Al on the Hf sublattice at the 180° domain boundary on (100) in polar orthorhombic HfO2 (Pca2_1, No. 29), with the tetragonal pattern kept and the polar layers in register, charge -1, defect at (0, 0, 0) of the non-polar parent's cell, one defect per 51 Å² of wall by LDA on r2SCAN+rVV10 geometries (remark: not checked against measurements; uncorrected for its images' field, which can attract the wall) → absolute difference in defect energy between the two domains 0.006 eV
La in place of Hf at the 180° domain wall on (100) in polar orthorhombic (Pca21) Hf0.5Zr0.5O2, with the tetragonal pattern kept and the polar layers in register, cations ordered in planes that alternate along c, charge -1, defect at (0, 0, 0) of the non-polar parent's cell, one defect per 51 Å² of wall by r2SCAN+rVV10 (remark: not checked against measurements; uncorrected for its images' field, which can attract the wall) → absolute difference in defect energy between the two domains 0.030 eV
Y in place of Hf paired with a vacancy of O at the 180° domain wall on (100) in polar orthorhombic (Pca21) Hf0.5Zr0.5O2, with the tetragonal pattern reversed and the polar layers in register, cations ordered in planes that alternate along c, charge +1, defect at (0, 0, 0) and (-0.25, -0.25, -0.25) of the non-polar parent's cell, 3-fold O site, one defect per 51 Å² of wall by LDA on r2SCAN+rVV10 geometries (remark: not checked against measurements; uncorrected for its images' field, which can attract the wall; the defect changes its form as the wall passes) → absolute difference in defect energy between the two domains 0.801 eV
a vacancy of O at the 180° domain wall on (010) in polar orthorhombic (Pca21) HfO2, with the tetragonal pattern kept and the polar layers in register, at -1% biaxial strain across the polar axis, charge +2, defect at (0.25, 0.75, 0.25) of the non-polar parent's cell, 3-fold O site, one defect per 53 Å² of wall by r2SCAN on r2SCAN+rVV10 geometries (remark: not checked against measurements; uncorrected for its images' field, which can attract the wall) → absolute difference in defect energy between the two domains 0.021 eV
N replacing a host O atom at the head-to-tail 90° domain wall lying in the (011) plane of orthorhombic HfO2 (Pca2_1, No. 29), a twin that exchanges b and c, by the operation (a,c,b), charge -1, defect at (0.25, 0.75, 0.25) of the non-polar parent's cell, O site 3-fold in one domain and 4-fold in the other, one defect per 74 Å² of wall by r2SCAN on r2SCAN+rVV10 geometries (remark: not checked against measurements; the periodic cell distorts the wall's potential step; uncorrected for its images' field, which can attract the wall) → absolute difference in defect energy between the two domains 0.358 eV
Al_Hf–V_O complex at the 180° (100) domain wall in orthorhombic Pca2_1 Hf0.5Zr0.5O2, with the tetragonal pattern kept and the polar layers in register, cations ordered in planes that alternate along c, charge +1, defect at (0, 0, 0) and (0.25, -0.25, 0.25) of the non-polar parent's cell, 3-fold O site, one defect per 51 Å² of wall by HSE06 on r2SCAN+rVV10 geometries (remark: not checked against measurements; the defect partly reverses its neighbours; the defect changes its form as the wall passes; uncorrected for its images' field, which can attract the wall) → absolute difference in defect energy between the two domains 0.265 eV
Y_Hf–V_O complex at the 180° (010) domain wall in orthorhombic Pca2_1 HfO2, with the tetragonal pattern kept and the polar layers in register, charge +1, defect at (0, 0, 0) and (0.25, -0.25, -0.25) of the non-polar parent's cell, 3-fold O site, one defect per 53 Å² of wall by r2SCAN on r2SCAN+rVV10 geometries (remark: not checked against measurements; uncorrected for its images' field, which can attract the wall; the defect changes its form as the wall passes) → absolute difference in defect energy between the two domains 0.108 eV
Al in place of Zr at the 180° domain wall on (010) in polar orthorhombic (Pca21) ZrO2, with the tetragonal pattern kept and the polar layers in register, charge -1, defect at (0, 0, 0) of the non-polar parent's cell, one defect per 54 Å² of wall by r2SCAN+rVV10 (remark: not checked against measurements; uncorrected for its images' field, which can attract the wall) → absolute difference in defect energy between the two domains 0.000 eV
La in place of Zr at the 180° domain wall on (010) in polar orthorhombic (Pca21) ZrO2, with the tetragonal pattern kept and the polar layers in register, charge -1, defect at (0, 0, 0) of the non-polar parent's cell, one defect per 54 Å² of wall by r2SCAN on r2SCAN+rVV10 geometries (remark: not checked against measurements; uncorrected for its images' field, which can attract the wall) → absolute difference in defect energy between the two domains 0.000 eV
Zr on the Hf sublattice at the 180° domain boundary on (100) in polar orthorhombic Hf0.5Zr0.5O2 (Pca2_1, No. 29), with the tetragonal pattern kept and the polar layers in register, cations ordered in planes that alternate along c, charge 0, defect at (0, 0, 0) of the non-polar parent's cell, one defect per 51 Å² of wall by PBEsol on r2SCAN+rVV10 geometries (remark: not checked against measurements) → absolute difference in defect energy between the two domains 0.000 eV
La in place of Hf paired with a vacancy of O at the 180° domain wall on (100) in polar orthorhombic (Pca21) HfO2, with the tetragonal pattern kept and the polar layers in register, charge +1, defect at (0, 0, 0) and (0.25, -0.25, 0.25) of the non-polar parent's cell, 3-fold O site, one defect per 51 Å² of wall by r2SCAN+rVV10 (remark: not checked against measurements; the defect changes its form as the wall passes; the defect's form is only metastable; uncorrected for its images' field, which can attract the wall) → absolute difference in defect energy between the two domains 0.552 eV
Y in place of Zr paired with a vacancy of O at the 180° domain wall on (100) in polar orthorhombic (Pca21) ZrO2, with the tetragonal pattern reversed and the polar layers in register, charge +1, defect at (0, 0, 0) and (0.25, -0.25, -0.25) of the non-polar parent's cell, 3-fold O site, one defect per 51 Å² of wall by LDA on r2SCAN+rVV10 geometries (remark: not checked against measurements; uncorrected for its images' field, which can attract the wall) → absolute difference in defect energy between the two domains 0.101 eV
Gd on the Hf sublattice at the 180° domain boundary on (100) in polar orthorhombic Hf0.5Zr0.5O2 (Pca2_1, No. 29), with the tetragonal pattern kept and the polar layers in register, cations ordered in planes that alternate along c, charge -1, defect at (0, 0, 0) of the non-polar parent's cell, one defect per 51 Å² of wall by PBEsol on r2SCAN+rVV10 geometries (remark: not checked against measurements; the two domains differ here, though by symmetry they shouldn't; uncorrected for its images' field, which can attract the wall) → absolute difference in defect energy between the two domains 0.027 eV
Si on the Zr sublattice at the 180° domain boundary on (100) in polar orthorhombic ZrO2 (Pca2_1, No. 29), with the tetragonal pattern kept and the polar layers in register, charge 0, defect at (0, 0, 0) of the non-polar parent's cell, one defect per 51 Å² of wall by HSE06 on r2SCAN+rVV10 geometries (remark: not checked against measurements; the defect partly reverses its neighbours; the two domains differ here, though by symmetry they shouldn't) → absolute difference in defect energy between the two domains 0.374 eV